NbVCo3Cu3 in P-4m2, #115 was studied in SevenNet-l3i5 (machine-learned potential), where its Hill shear modulus equals 55.11 GPa, its E_Hill equals 152.4 GPa, its C11 equals 298.3 GPa, its C12 equals 217.5 GPa, its C13 equals 172.7 GPa and its C33 equals 251.1 GPa.

Within DFT (LDA), AlGa3P4 in P-43m (remark: without LO-TO splitting) is found to have a maximum zone-center phonon frequency (no LO-TO splitting) of 437 cm^-1.

Within DFT (LDA), Ag3CuCl2Br2 in R-3m, #166 (P = 4 GPa) (remark: doubtful: it relaxed to a cell whose proportions differ from the given one's by over 8%) is found to have a calculated lowest direct band-gap energy E_dir of 0.436 eV.

Zr2CN in R-3m was studied in rev-vdW-DF2, where its DOS within ~0.2 eV of E_F equals 0.254 states/eV per atom and its mean carrier speed at the Fermi energy equals 8.112 10⁵ m/s.

La2RuAlO6 in Fm-3m, #225 was studied in DFT (LDA), where its total magnetic moment per atom equals 0.00 μ_B/atom.

MnAl3 in Pm-3m, #221 was studied in PET-OMat-S (machine-learned potential), where its lowest Γ-point phonon frequency excluding acoustic modes (imaginary reported as negative) equals 200.5 cm^-1.

Within DFT-PBE, Nb2Fe3Si in P-3m1, #164 is found to have a ΔH_f of -0.42 eV atom⁻¹.

InWO3 in Pm-3m (-1.5% uniaxial strain along [001]) was studied in DFT-PBEsol, where its density equals 9.332 g/cm3, its average nearest-neighbor distance equals 2.133 angstrom, its shortest In–neighbor distance in the first coordination shell equals 2.785 angstrom, its distance from indium to the furthest atom in its first coordination sphere equals 2.812 angstrom and its average lateral strain equals 0.376 %.

ReMoO6 in P4212, #90 was studied in r2SCAN+rVV10, where its volume per atom equals 13.1 Å3/atom.

Within DFT-PBEsol, Li2Mg2CS in P4mm, #99 is found to have a calculated lowest direct band-gap energy E_dir of 1.315 eV.

Within DFT-r2SCAN, SrFe2SnO6 in P4/mmm (remark: doubtful) is found to have a DOS within ~0.2 eV of E_F of 0.286 states/eV per atom.

Within DFT-PBE, Zr3TiN4 in P4/mmm, #123 ((001) plane strained biaxially by -0.75%) (remark: without LO-TO splitting) is found to have a maximum zone-center phonon frequency (no LO-TO splitting) of 595 cm^-1.